First-principles data

optPBE-vdW run on AgSrSi (space group #194) finished: mean density of states in a window of roughly ±0.2 eV centred on E_F = 0.936 states/eV per atom
DFT (r2SCAN) run on Al4NiPt2Cu (space group #65) finished: mean density of states in a window of roughly ±0.2 eV centred on E_F = 0.278 states/eV per atom